Pt-Cu compound Pt2Cu [#227] by r2SCAN+SOC => volume per atom 16.2 Å³/atom
Sc9In2GaN3 (scandium indium gallium nitride) [#164] by PET-OMat-S (machine-learned potential) => ΔE_f -1.16 eV atom⁻¹
InPS2Se2 [#1] by DFT-LDA (remark: doubtful) => effective mass of electrons 0.24 mₑ
Co-Ni-Au compound CoNi4Au3 [#65] by DFT-LDA => volume per atom 12.6 Å³/atom
Ca4TiRuO8 [Cmmm] by DFT (PBEsol) => DOS within ~0.4 eV of E_F 0.262 states/eV per atom, spin polarization near E_F -81.73 %, max. atomic spin moment m_s 1.325 Bohr magnetons
Mn-Fe-Ni compound MnFe3Ni12 [#123] by hybrid DFT (HSE06) => calculated band-gap energy 0.00 eV
zinc monoselenide [#194] by DFT-LDA (remark: doubtful: it includes the strain energy of another functional's geometry) => E − E(P63mc, form 1) 278.1 meV atom⁻¹
indium monoantimonide [#53] by DFT (r2SCAN) => cell parameter a 5.810 angstrom, b 24.56 angstrom, unit cell dimension c 3.158 angstrom, crystallographic density D_x 6.975 g/cc, ⟨d_NN⟩ 3.029 angstrom, shortest center-to-vertex distance in the Sb coordination polyhedron 3.022 angstrom [experiment: InSb (F-43m): density = 5.78 g/cm³ (300 K)]
W-Pt-Al-Cu compound W2Pt2AlCu [#11] by DFT (r2SCAN) (remark: doubtful) => maximum first-shell bond length around tungsten 2.968 angstrom
Pt-Ag compound Pt3Ag5 [#65] by DFT (PBEsol) => volume per atom 15.9 Å³/atom
Mn-Fe-Al compound MnFe2Al4 [#166] by DFT (PBEsol) (remark: not the ground state) => ΔE_f -0.27 eV atom⁻¹
Hg5CdS2Se4 [#1] by DFT (PBEsol) => ΔE_f -0.25 eV atom⁻¹